First-principles data

formula  case  functional  remark  result
hydroxylated monoclinic HfO2(-111), with 2.3 terminal OH and 2.3 bridging OH per nm²  band of the antisymmetric Ti-Cl stretch of Cl bonded to Hf and Ti (mixed with the antisymmetric Hf-O stretch of OH bonded to two Hf; one mode per cell) at the reacting site after the step O-H* + TiCl4 → O-TiCl3* + HCl, 1.3 nm² cell  PBEsol  such values missed their lab check in r2SCAN+rVV10; the product may have lower forms; less sure, as it couples to atoms that were held  harmonic wavenumber 398 cm-1
α-cristobalite SiO2(101) surface with 4.9 single silanol groups per nm²  band of the O-H stretch of OH bonded to Hf and In (mixed with the O-H stretch of OH bonded to Hf; one mode per cell) at the reacting site after the step Hf-O-H* + InMe3 → Hf-O-InMe2* + CH4 (earlier: HfCl4 binds at O-H and loses Cl as HCl, then H2O replaces the grafted group's Cl with OH, releasing HCl (three times)), lateral cell size 1.6 nm²  r2SCAN+rVV10  such values missed their lab check in r2SCAN+rVV10; the product may have lower forms  harmonic wavenumber 3854 cm-1; anharmonic wavenumber (Morse estimate) 3668 cm-1; harmonic wavenumber with D in place of H 2807 cm-1
β-phase Si3N4 (0001) surface with areal densities of 6.0 NH2/nm² and 6.0 NH/nm²  band of the Si-N stretch of NH2 bonded to Si (one mode per cell) at the reacting site after the step N-H* + SiH3(NiPr2) → N-SiH3* + HNiPr2, lateral cell size 1.5 nm²  PBEsol  such values missed their lab check in r2SCAN+rVV10; the product may have lower forms  harmonic wavenumber 830 cm-1
clean Si(001)-(2×1) surface  band of the wag of SiH2 bonded to C and Ge (mixed with the rock of CH3 bonded to Si; Si-C stretch of CH3 bonded to Si; one mode per cell) at the reacting site after the step SiH3CH3(g) → SiH2CH3* + H* (at neighbouring atoms of two dimers in one row (bare Si and bare Ge)), lateral cell size 2.4 nm²  rev-vdW-DF2  the product may have lower forms  harmonic wavenumber 645 cm-1
amorphous InGaZnO4 slab bearing 6.9 OH per square nanometer of surface  band of the bend of OH bonded to Ga and In (the highest in wavenumber of 5 such; one mode per cell) at the reacting site after the step O-SiH2(NEt2)* + H2O → O-SiH2(OH)* + HNEt2 (earlier: SiH2(NEt2)2 binds at O-H and loses NEt2 as HNEt2), lateral cell size 1.2 nm²  PBEsol  such values missed their lab check in r2SCAN+rVV10; one small patch, and a learned potential made the glass; the product may have lower forms  harmonic wavenumber 1127 cm-1
ZB ZnS(110) at a coverage of 1 H2S per top-layer Zn (2/3 as H2S*, 1/3 as SH* + H*)  band of the bend of SH bonded to Hf and Zn (the 2nd highest in wavenumber of 4 such; one mode per cell) at the reacting site after the step S-H* + HfCl4 → S-HfCl3* + HCl, lateral cell size 1.2 nm²  rev-vdW-DF2  the product may have lower forms  harmonic wavenumber 606 cm-1
otherwise clean Si0.75Ge0.25(001)-2×1  band of the Si-Cl stretch of Cl bonded to Si (one mode per cell) at the reacting site before the step Cl* + H* → HCl(g) (at the two atoms of one dimer (Si-Cl and Si-H)), lateral cell size 2.4 nm²  rev-vdW-DF2  -  harmonic wavenumber 492 cm-1
bare Mo(110) surface  band of the antisymmetric deformation of CH3 bonded to three Mo (the higher in wavenumber of 2 such; one mode per cell) at the reacting site after the step Pt(MeCp)Me3 → Pt(MeCp)Me2* + Me*, lateral cell size 1.1 nm²  r2SCAN+rVV10  such values missed their lab check in r2SCAN+rVV10; other bonds also changed, which the equation doesn't show; the product may have lower forms  harmonic wavenumber 1387 cm-1; harmonic wavenumber with D in place of H 1002 cm-1